L12 AlCu3 [Pm-3m] was studied in DFT (PBEsol), where its V/N equals 12.0 Å³ per atom.
Within AM05, HfPtPdZn [I-4m2] is found to have a V/N of 15.5 Å³ per atom.